We ran rev-vdW-DF2 on MoS5 in Cmcm, No. 63 and found that its net magnetic moment is 0.00 μB/atom.

We ran r2SCANh on AlIn16O32Zn7 in P-43m, No. 215 and found that its net magnetic moment is 0.00 μB/atom.

We ran r²SCAN on Ti2SnO5 in P21/m and found that its net magnetic moment is 0.00 μB/atom.

When Nb6Sn6Tb in P6/mmm, No. 191 is calculated with r²SCAN (remark: 4f moments left out), the net magnetic moment is 0.00 μB/atom.

We ran r²SCAN on Ba3Lu2O6 in I4/mmm and found that its net magnetic moment is 0.00 μB/atom.

When chalcopyrite AgInS2 is calculated with HSE, the net magnetic moment is 0.00 μB/atom.

We ran GGA-PBEsol on 211 MAX phase AlCZr2 and found that its net magnetic moment is 0.00 μB/atom.

We ran HSE on Ga4O9Sr3 in P-1, No. 2 and found that its net magnetic moment is 0.00 μB/atom.

We ran r2SCANh on CaMg7O32Zn24 in P1, No. 1 and found that its net magnetic moment is 0.00 μB/atom.

We ran r2SCANh on Be7Cd8SnGe16P32 in I-4 and found that its net magnetic moment is 0.00 μB/atom.

We ran r²SCAN on IrNi4Zr in F-43m, No. 216 and found that its net magnetic moment is 0.28 μB/atom.

When La3Sn2Zn2 in Immm, No. 71 is calculated with GGA-PBEsol, the net magnetic moment is 0.00 μB/atom.